DFT results

| compound | system | theory | remark | electrostatic potential step with 10×10¹³ holes per cm² [mV] | electrostatic potential step with 3×10¹³ holes per cm² [mV] | electrostatic potential step with 1×10¹³ holes per cm² [mV] | electrostatic potential step with no carriers [mV] | electrostatic potential step with 1×10¹³ electrons per cm² [mV] | electrostatic potential step with 3×10¹³ electrons per cm² [mV] |
|---|---|---|---|---|---|---|---|---|---|
| a CuInP2S6-type monolayer of CuGaP2Se6 in its polar form | the polar form is taken with its dipole pointing up, doped by two symmetric gates, carriers at 300 K, atoms held fixed, steps are vacuum above minus below, each extrapolated to the plane midway between the outermost atoms | r2SCAN+rVV10 | not checked against measurements | 384.5 | 380.5 | 371.0 | 360.9 | 351.3 | 334.5 |